{"formula": "CdSb4Se7", "sg": "P-3m1", "xc": "r²SCAN+rVV10", "Cd-site Vzz [×10²¹ V/m²]": 0.104, "asymmetry parameter η of the Cd EFG tensor": 0.00}
{"formula": "InHgRbBr4", "sg": "C2/m", "xc": "r²SCAN+rVV10", "Rb-site Vzz [×10²¹ V/m²]": -1.63, "asymmetry parameter η of the Rb EFG tensor": 0.90, "magnitude of e²qQ/h at the Rb site [MHz]": 5.27, "position of the highest-frequency peak in the rubidium NQR spectrum [MHz]": 2.97, "In-site Vzz [×10²¹ V/m²]": 2.51, "asymmetry parameter η of the In EFG tensor": 0.76}
{"formula": "CaTi4O9", "sg": "P4/n", "xc": "r²SCAN", "Ca-site Vzz [×10²¹ V/m²]": 3.68, "asymmetry parameter η of the Ca EFG tensor": 0.00, "magnitude of e²qQ/h at the Ca site [MHz]": 3.63, "position of the highest-frequency peak in the calcium NQR spectrum [MHz]": 0.778, "Ti-site Vzz [×10²¹ V/m²]": -4.85, "asymmetry parameter η of the Ti EFG tensor": 0.58}
{"formula": "NdNiP", "sg": "P63/mmc", "xc": "r²SCAN", "Ni-site Vzz [×10²¹ V/m²]": 6.18, "asymmetry parameter η of the Ni EFG tensor": 0.00, "magnitude of e²qQ/h at the Ni site [MHz]": 24.2, "position of the highest-frequency peak in the nickel NQR spectrum [MHz]": 12.1, "P-site Vzz [×10²¹ V/m²]": -0.94, "asymmetry parameter η of the P EFG tensor": 0.00}